Computed values

## K2Cd3Te4 (100) surface (C2/c)
r2SCAN+rVV10 results
IP: 3.35 eV

## Li2HoYTe4 (P2/m), (31-1) surface
r²SCAN results
remark: 4f levels left out
IP: 5.07 eV

## HfTi6S14 (0001) surface (R-3)
r2SCAN+rVV10 results
IP: 6.19 eV

## ZnGa2GeP4 (I-42m), (102) surface
r²SCAN results
IP: 5.49 eV

## CuHg2BS4 (I-4), (100) surface
r²SCAN results
IP: 5.09 eV

## lanthanum niobate (010) surface (P2/c)
r2SCAN+rVV10 results
IP: 7.17 eV

## Mg2HfSn2Se8 (001) surface (P21)
r2SCAN+rVV10 results
IP: 6.16 eV

## Ruddlesden–Popper Ba3Sn2O7 (001) surface
r²SCAN results
IP: 3.89 eV

## PbCd2Br6 (R-3m), (0001) surface
r2SCAN+rVV10 results
IP: 6.96 eV

## MgScGaO4 (001) surface (P2/m)
r²SCAN results
IP: 7.12 eV

## SiO2 (R-3m), (0001) surface
r²SCAN results
IP: 8.42 eV
measured: SiO2 (amorphous): ionisation energy 9.4 eV

## Na2Ba3Ca5B6N12 (R-3m), (01-12) surface
r²SCAN results
IP: 2.98 eV

## BaMgSe2 (101) surface (Pnma)
r²SCAN results
IP: 4.72 eV

## LaI2Cl (010) surface (Cmcm)
r2SCAN+rVV10 results
IP: 6.72 eV

## Sr4SnSe2S3 (R-3m), (0001) surface
r²SCAN results
IP: 5.54 eV

## KScGeO4 (100) surface (Pnma)
r2SCAN+rVV10 results
IP: 4.24 eV